Calculated properties

| Compound | Symmetry | System | Theory | Result |
|---|---|---|---|---|
| NaBeH3 | P212121 | - | hybrid DFT (HSE06) | static dielectric constant 8.0 |
| CsScI4 | I41/a | - | hybrid DFT (HSE06) | computed bandgap energy 3.98 eV |
| CsCaAuHg3 | P3m1 | - | DFT (PBEsol) | ρ 8.85 g/cc; density of states at the Fermi energy 0.56 per eV per atom |
| β-BaCu2S2 | - | - | DFT (PBE) | E_form -0.94 eV/atom |
| Tl2TeO3 | C2 | - | optB86b-vdW | E_form -0.95 eV/atom |
| Mg3TeO6 | R3 | - | DFT (r2SCAN) | hole effective mass in the heaviest direction 7.179 mₑ; energy separation between the highest and second-highest valence bands at the VBM k-point 0.16 eV |
| Zn2GaSbN4 | Pc | temperature: 300 | DFT (PBEsol) | maximum directional κ_lat at T = 300 K from the phonon BTE with PBEsol force constants 57.56 W/(m K); average lattice thermal conductivity of the isotopically pure crystal at 300 K (BTE, PBEsol) 57.24 W/(m K); PBEsol-BTE ratio of four-phonon to total scattering for heat-transporting modes at T = 300 K 5 %; MFP above which phonons contribute half of κ_L at 300 K from the Boltzmann transport equation with PBEsol 414.8 nm |
| CaInGa | P63mc | - | r2SCAN, for the best-conducting or the mean polarisation | energy ħω_pl of the lowest plasma resonance (highest-conductivity or mean polarisation) 12.29 eV |
| CsPdTe2 | Cmce | temperature: 300 | r2SCAN+rVV10 | lattice thermal conductivity along the c axis at 300 K (BTE, r2SCAN) 0.42 W/(m K) |
| ordered TlI0.5Br0.5 | P4/mmm | - | r2SCAN+rVV10 | electron effective mass for density of states calculations 0.42 mₑ; minimum directional electron effective mass 0.39 mₑ; m*_e along the heaviest axis 0.40 mₑ; vertical energy gap from the conduction band edge to the next band up 0.07 eV; density of states effective mass of holes m_dh 0.58 mₑ; minimum eigenvalue of the hole effective-mass tensor 0.49 mₑ |
| MnAgAs | P4/nmm | - | r2SCAN+rVV10, averaged at 300 K | average effective mass of holes 1.11 mₑ |
| Na2CoH5 | P4/mmm | - | r2SCAN with independent particles and r2SCAN's gap, at long wavelengths | zero-frequency birefringence at the independent-particle level 0.029; index of refraction n(λ → ∞) at the independent-particle level 1.92 |